DFT results

bare Cu(111), TiI4 adsorbed on a full inhibitor layer of butanethiol (bound by BuSH → C4H9S* + ½ H2; 6.1 per nm²), 1.48 nm² cell / rev-vdW-DF2//r²SCAN+rVV10 (remark: not checked against measurements) / adsorption energy for molecular (undissociated) adsorption, negative if favorable -0.56 eV
O-precovered Ru(0001) (θ = 0.25 ML, hcp hollows, 2×2 structure), reaction HfCl4 → HfCl3* + Cl* at a full inhibitor layer of aniline (bound by aniline → C6H6N* + ½ H2; 4.0 per nm²), simulation cell cross-section 1.76 nm² / r²SCAN+rVV10 (remark: not checked against measurements; an inhibitor lifts off the surface, over an unknown barrier; includes a rearrangement of the surface; the inhibitors move aside, over an unknown barrier; the top may be a constrained point on the way into the layer) / apparent activation energy relative to the separated reactants 0.38 eV / change in transition-state energy on inhibition, inhibited minus uninhibited, most favourable site on each surface 2.69 eV
amorphous HfO2 with 6.7 OH per nm², reaction SiMe3(NHSiMe3) → SiMe3* + NHSiMe3* (with one of the surface's OH pulled off it and onto the Si, so that the unit has no bond to the surface; SiMe3(NHSiMe3) = hexamethyldisilazane), 1.19 nm² cell / optB88-vdW//r²SCAN+rVV10 (remark: not checked against measurements; a product has no bond to the surface, and might desorb; one patch of a glass that a learned potential made) / reaction energy with the products still adsorbed, referenced to the separated reactants -1.00 eV
W(110)-(2×1)-O (0.5 ML, threefold hollow sites), reaction MoCl5 → MoCl4* + Cl* at a full inhibitor layer of (dimethylamino)trimethylsilane (bound by SiMe3(NMe2) → SiC3H9* + C2H6N*; 1.2 per nm²), less one molecule per cell,, 1.70 nm² periodic slab, gas held at 10 Pa / transition-state theory on r²SCAN+rVV10 (remark: not checked against measurements; from a constrained structure, not a true saddle; with estimated vibrations) / log10 of the forward prefactor in s⁻¹ at 400 °C, with the adsorbed state as the initial state 13.2 / base-10 logarithm of the unimolecular rate constant from the adsorbed state in s⁻¹ at 400 °C 9.2
amorphous SiO2 with 4.1 OH per nm², reaction O-[C3H9Si]* + Co(iPr-amd)2 → O-Co(iPr-amd)* + [C3H9Si]iPr-amd (Co(iPr-amd)2 = bis(N,N'-diisopropylacetamidinato)cobalt) at a full inhibitor layer of (dimethylamino)trimethylsilane (bound by SiMe3(NMe2) + H* → SiC3H9* + C2H7N; 2.8 per nm²), less one molecule per cell,, 1.45 nm² cell / optB88-vdW//r²SCAN+rVV10 (remark: not checked against measurements; a higher saddle may lie on the way; an unconfirmed saddle; one patch of a glass that a learned potential made; the slab has a lower form) / apparent activation energy relative to the separated reactants 2.20 eV / energy barrier with respect to the adsorbed state 3.41 eV
bare Cu(111) versus amorphous SiO2 with 4.1 OH per nm², initial uptake of (cyclopentadienyl)trimethoxohafnium with no inhibitor, precursor at 10 Pa / transition-state theory on rev-vdW-DF2//r²SCAN+rVV10 (no better than guessing on published processes) (remark: this method missed its lab check on sticking probabilities; first steps on ideal surfaces, not a film's selectivity; one patch of a glass that a learned potential made; the limits are for a further step that takes 1 s or no time; the slab has a lower form; this approach missed its lab check on selectivity) / lower estimate of log10 of the relative uptake rate, Cu(111) vs. SiO<sub>2</sub>, at T = 350 °C -7.0
Cl-passivated Si(100)-2×1 with each dimer atom bonded to one Cl, reaction Ru(tmm)(CO)3 → Ru(tmm)(CO)2* + CO (Ru(tmm)(CO)3 = tricarbonyl(trimethylenemethane)ruthenium), simulation cell cross-section 1.18 nm² / optB88-vdW//r²SCAN+rVV10 (remark: not checked against measurements) / reaction energy with the products still adsorbed, referenced to the separated reactants 0.92 eV / reaction energy from the separated reactants to the separated products 1.12 eV / gaseous product desorption energy 0.20 eV
amorphous MoO<sub>3</sub> with 4.1 OH/nm² (native-oxide model for Mo) after O-H* + MoF<sub>6</sub> → O-MoF<sub>5</sub>* + HF, reaction MoF5* + H2 → MoHF4* + HF, simulation cell cross-section 1.46 nm² / rev-vdW-DF2//r²SCAN+rVV10 (remark: not checked against measurements; one patch of a glass that a learned potential made; the precursor's own reaction is doubtful) / reaction energy from the separated reactants to the separated products 1.22 eV
a-WO<sub>3</sub> with 4.1 OH/nm² (W native oxide model), MoCl5 adsorbed on a full inhibitor layer of acetic acid (bound by AcOH + OH* → C2H3O2* + H2O; 3.4 per nm²), simulation cell cross-section 1.46 nm² / r²SCAN+rVV10 (remark: not checked against measurements; one patch of a glass that a learned potential made) / adsorption energy for molecular (undissociated) adsorption, negative if favorable -1.13 eV
GaN(0001), with OH on three in four of the top Ga atoms and H2O on the rest, reaction Ru(tmm)(CO)3 → Ru(tmm)(CO)2* + CO (Ru(tmm)(CO)3 = tricarbonyl(trimethylenemethane)ruthenium), 1.05 nm² cell, gas at 10 Pa / transition-state theory on r²SCAN+rVV10 (remark: this method missed its lab check on sticking probabilities; the polar slab has an unscreened field; the slab has a lower form) / k<sub>B</sub> T² d ln k/dT for the reaction from the adsorbed state at 250 °C 1.69 eV / log10 of the forward prefactor in s⁻¹ at 250 °C, with the adsorbed state as the initial state 13.1 / base-10 logarithm of the unimolecular rate constant from the adsorbed state in s⁻¹ at 250 °C -3.2 / log10 of the rate constant of the reverse reaction in s⁻¹ at 250 °C 8.6 / log10 of the reaction probability per impingement at T = 250 °C -16.1
Co native oxide surface model: wurtzite CoO(0001), 5.7 OH/nm², all bridging, reaction Hf(NO3)4 → Hf(NO3)3* + NO3*, 1.40 nm² periodic slab, gas held at 10 Pa / transition-state theory on optB88-vdW//r²SCAN+rVV10 (remark: r2SCAN+rVV10 missed its lab check on sticking probabilities; a lower path may exist; includes a rearrangement of the surface; the adsorbed molecule has a nearly broken bond; this method nearly closes the oxide's gap) / k<sub>B</sub> T² d ln k/dT for the reaction from the adsorbed state at 250 °C 0.83 eV / base-10 logarithm of the unimolecular rate constant from the adsorbed state in s⁻¹ at 250 °C 3.3 / log₁₀ of the forward reaction rate per surface site (s⁻¹) at 250 °C, back reaction ignored 3.2
bare (100) face of TiN, Mo(CO)6 adsorbed on a full inhibitor layer of methanesulfonic acid (bound by MeSO3H → CH3SO3* + ½ H2; 5.6 per nm²), 1.78 nm² periodic slab, gas held at 10 Pa / transition-state theory on rev-vdW-DF2//r²SCAN+rVV10 (remark: not checked against measurements; with estimated vibrations) / log10 of the equilibrium fractional coverage by the intact molecule at 250 °C, ignoring reactions -10.6